Simulation summary

Calculations on GeS3Sc2Te (space group Imm2, #44) with LDA yield a mean distance from S to its 4 nearest neighbours of 2.633 Å.
Calculations on Fe2Ni2STe3Tl2 (space group C2, #5) with GGA-PBEsol (remark: not the ground state) yield a mean distance from S to its 4 nearest neighbours of 2.196 Å and a mean distance from Te to its 4 nearest neighbours of 2.521 Å.